First-principles data

| formula | case | method | remark | reaction energy to the adsorbed products, relative to the separated reactants [eV] |
|---|---|---|---|---|
| amorphous HfO2 with 6.7 OH per nm² | reaction HfCl4 → HfCl3* + Cl* at a full inhibitor layer of butyl(dimethylamino)dimethylsilane (bound by SiMe2(nBu)(NMe2) + H* → SiC6H15* + C2H7N; 2.5 per nm²), less one molecule per cell,, 1.19 nm² cell | optB88-vdW//r2SCAN+rVV10 | not checked against measurements; one patch of a glass that a learned potential made | -1.12 |